BaCu3InS4 in Ama2 by DFT-PBEsol (remark: doubtful) => directionally averaged hole effective mass (harmonic mean) 0.547 m_e
CaYB2O6 in R-3 by SevenNet-0 (machine-learned potential) => V/N 12.6 Å^3/atom
CaMg2La in Fm-3m by SevenNet-0 (machine-learned potential) => V/N 31.0 Å^3/atom
ordered SnTaSe3.5Te0.5 in Pm by r²SCAN+D3(BJ) => density ρ 7.085 g/cc, ⟨dNN⟩ 2.666 Å, unit cell dimension a 6.411 Å, b-axis length 3.695 Å, cell parameter along the c axis 12.66 Å, β (conventional cell) 90.11 degrees
In2B3N3P2 in I-4m2 by DFT (r2SCAN) (remark: doubtful) => refractive index at a wavelength of 589 nm 1.931, k (589 nm) 3.235
WCrSi4C6 in P3m1, +1.6% biaxial strain in the (0001) plane by DFT-PBEsol => total magnetic moment per atom 0.16 μ_B/atom
ordered SrCaSi0.5Ge0.5 in Imma, biaxially strained by +3% in the (001) plane, cell otherwise fixed by DFT (r2SCAN) => directionally averaged hole effective mass (harmonic mean) 0.549 m_e, total energy per atom referenced to zero strain 11.23 meV per atom, avg. in-plane stress (+ = tension) 1.874 GPa
Y3CuO6 in P-1 by MACE-MPA-0 (machine-learned potential) => formation energy from the elements -2.93 eV atom⁻¹